Simulation summary

Task: estimate the r2SCAN+rVV10 result for Cs<sub>2</sub>CuHS<sub>2</sub> (001) in P2<sub>1</sub>/m, #11.
Answer: surface energy γ 0.14 J/m²